Simulation summary

Crystal	Space group	Theory	Lattice constant a [Å]	Lattice constant c [Å]
trigonal SrCa2As2	P-3m1, No. 164	r2SCAN meta-GGA	4.811	7.634